Calculated properties

(110)-oriented CdSiP2 chalcopyrite surface, film thickness 14.0 Å | r²SCAN+D4 | ionization potential: 5.7 eV
SrIrIn4 (Pmma), lead incorporated on the indium sublattice (Pb_{In}) (next to 2 Ir), substituted fraction x = 1/16 | r²SCAN+rVV10 (remark: doubtful: it includes the strain energy of another functional's geometry) | substitutional energy: 0.8 eV
MnFeAl (P4/nmm) | PBEsol+DMFT | largest long-lived d-shell local moment in the paramagnetic state: 1.031 Bohr magnetons | maximum equal-time d-shell moment: 2.035 Bohr magnetons | m*/m_band: 2.138
As2Te3 (P-1), phosphorus incorporated on the tellurium sublattice (P_{Te}) (6-fold site), substituted fraction x = 1/21 | HSE06+D3(BJ) | substitutional energy: 0.7 eV
NaZnSO4F (C2/c), chlorine incorporated on the oxygen sublattice (Cl_{O}) (site 2 of 2), substituted fraction x = 1/16 | MS-PBEl | calculated HOMO-LUMO energy gap ΔEHL: 1.157 eV
HfZrMoN3 (P6_3mc), neutral antisite zirconium on the molybdenum sublattice (Zr_{Mo}), supercell size: 48 atoms | r²SCAN+SOC | density of electronic states g(E) within roughly 0.4 eV on either side of the Fermi level: 0.405 states/eV per atom
YRhBi2 (P4/nmm), (100) surface, 4.5 Å film | PET-MAD-S 1.6 (machine-learned potential) | γ_surf: 0.6 J m⁻²
(010)-oriented Tl4InI5 surface (Immm), film thickness 10.3 Å | r²SCAN | ionization potential: 5.3 eV